DFT results

We ran r²SCAN on r²SCAN+rVV10 geometries on a surface O atom (bonded to Si, and to Si of the adsorbate; 0.4 Å below the adsorbate-free surface's top heavy atom) beside the adsorbed product of the step O-Si(OEt)3* + H2O → O-Si(OH)(OEt)2* + EtOH (earlier: Si(OEt)4 binds at O-H and loses OEt as EtOH) on amorphous SiO2 with 4.1 OH per nm² (coverage 0.69 per nm²) (remark: one small patch, and a learned potential made the glass; the surface is metastable, as it has a lower form; the product may have lower forms) and found that its Bader charge of O (ground state) is -1.62 e and its Bader charge of O (with the core hole, counting its charge) is -0.91 e.